HISS gives hexagonal CuNiY (space group P-6m2, #187) a wavenumber of the lowest-lying optical phonon at the Brillouin zone centre (negative if imaginary) of 113.1 cm^-1.
WC gives cubic InPd2Hf (space group Fm-3m, #225) a density of states N(E) averaged over approximately E_F ± 0.2 eV of 0.590 states/eV per atom and a mean carrier speed at the Fermi energy of 4.610 10⁵ m/s.
mBEEF predicts that orthorhombic Ga2Al3P3Bi2 (space group Imm2, #44) has a calculated band-gap energy of 0.6 eV.
RS-DDH gives tetragonal ordered AlP0.8As0.2 (space group I-4, #82) (under 1 GPa pressure) a calculated band-gap energy of 2.2 eV.
HSEsol gives Al3AsSb2 (space group Pmm2) a calculated band-gap energy of 1.2 eV.
HSE06+D3(BJ) gives monoclinic BiSb3Se6 (space group Cm, #8) a calculated direct gap E_g,dir of 0.389 eV and a reciprocal of the direction-averaged inverse hole effective mass of 0.238 mₑ.
rVV10 predicts that Ge3Ga3Sb3SeS2 (space group P31m) has a wavenumber of the lowest-lying optical phonon at the Brillouin zone centre (negative if imaginary) of 50.92 cm^-1.
PBEsol gives rhombohedral CuMg2Sr (space group R3m, #160) a Debye temperature derived from elastic moduli of 226.8 K.